formula, symmetry, case, functional, remark, result
polar orthorhombic (space group No. 29) Hf0.5Zr0.5O2 co-substituted with Ga (6.25% of cation sites) and Sc (6.25% of cation sites) plus compensating O-site vacancies (3.12% of O sites), -, "fully relaxed, one Hf14Zr14Ga2Sc2O62 SQS, uniform switching through the tetragonal P4_2/nmc structure", r2SCAN+rVV10, this method missed its lab check; a more distorted form of the stress-free polar phase is lower; includes an atom's hop to another site; real films switch at far lower fields, intrinsic coercive field from the path's steepest slope (forward) 14.4 MV/cm; intrinsic coercive field from the path's steepest slope (backward) 11.4 MV/cm
amorphous In-Ga-Zn-O (In:Ga:Zn = 1:1:4), -, "48 Zn atoms, quenched structure 4, no defects", HSE06 on r2SCAN geometries, such values missed their lab check; a learned potential made the glass, mean size of the quadrupole coupling C_Q of ⁶⁷Zn (over all) 22.0 MHz; mean size of the quadrupole coupling C_Q of ⁶⁷Zn (over the 42 bonded to 4 O) 21.8 MHz; mean size of the quadrupole coupling C_Q of ⁶⁷Zn (over the 6 bonded to 5 O) 23.0 MHz
"Ru (0001), bare", -, "reaction RuCp2 → C10H9Ru* + H* (by C-H scission; RuCp2 = bis(cyclopentadienyl)ruthenium) at a full inhibitor layer of pyridine (bound by pyridine → pyridine*; 2.5 per nm²), less one molecule per cell,, supercell area 1.57 nm², p_gas = 10 Pa", transition-state theory on rev-vdW-DF2//r2SCAN+rVV10, "not checked against measurements; from a constrained structure, not a true saddle; with estimated vibrations", Arrhenius activation energy of the reaction from the adsorbed state (250 °C) 0.14 eV; log10 of the rate constant of the reaction from the adsorbed state in s⁻¹ (250 °C) 11.8; log10 of the reverse rate constant in s⁻¹ (250 °C) 7.6; log10 of the reaction probability per collision (250 °C) 0.0
amorphous MoO3 with 4.1 OH per nm² (a model of molybdenum's native oxide) versus amorphous SiO2 with 4.1 OH per nm², -, "initial uptake of (benzene)(1,3-cyclohexadiene)ruthenium with no inhibitor, precursor at 10 Pa", transition-state theory on r2SCAN+rVV10 (no better than guessing on published processes), "this method missed its lab check on sticking probabilities; first steps on ideal surfaces, not a film's selectivity; one patch of a glass that a learned potential made; the limits are for a further step that takes 1 s or no time; the slab has a lower form; this approach missed its lab check on selectivity; uptake on SiO2 may be too low; uptake on oxidised Mo is rough", lower limit of log10 of the uptake rate on oxidised Mo over that on SiO2 (150 °C) 1.6; lower limit of log10 of the uptake rate on oxidised Mo over that on SiO2 (250 °C) -2.8; lower limit of log10 of the uptake rate on oxidised Mo over that on SiO2 (350 °C) -3.3; upper limit of log10 of the uptake rate on oxidised Mo over that on SiO2 (150 °C) 4.2; upper limit of log10 of the uptake rate on oxidised Mo over that on SiO2 (250 °C) 7.1; upper limit of log10 of the uptake rate on oxidised Mo over that on SiO2 (350 °C) 5.2
single platinum atom on the (0001) face of titanium, -, -, r2SCAN+rVV10, this method missed its lab check on barriers, hopping diffusion barrier in the easiest direction 0.186 eV
rutile SnO2, P42/mnm, "Al on Sn's site, in its lowest form at each charge", HSE, the supercell may bias an open shell's anisotropy; not checked against measurements, "lowest principal value of the elastic dipole (positive if it expands the crystal) (charge +1, Fermi level at the valence band top) -9.2 eV; middle principal value of the elastic dipole (positive if it expands the crystal) (charge +1, Fermi level at the valence band top) -6.8 eV; highest principal value of the elastic dipole (positive if it expands the crystal) (charge +1, Fermi level at the valence band top) -5.2 eV"
amorphous InGaZnO4, -, "In atom (bonded to 5 O; to 6 O without the defect; 2.48 Å from the defect) at an O vacancy (charge +2; the missing O was bonded to 1 In, 1 Ga and 1 Zn; nearest metals Zn at 2.0 Å, Ga at 2.3 Å, In at 2.5 Å, Ga at 3.1 Å and Ga at 3.3 Å)", LAK on r2SCAN geometries, "such values missed their lab check, which had only other elements; a learned potential made the glass", quadrupole coupling C_Q of ¹¹⁵In 331 MHz
one Ru atom on a free-standing 1H-WS2 sheet with an isolated W vacancy, -, at its most stable site, r2SCAN+rVV10, -, distance from the sheet's mid-plane 0.00 Å; Bader charge of Ru 0.66 e; Hirshfeld moment of Ru 0.60 μB; net spin moment 2 μB; shortest Ru-S distance 2.37 Å; shortest Ru-W distance 3.06 Å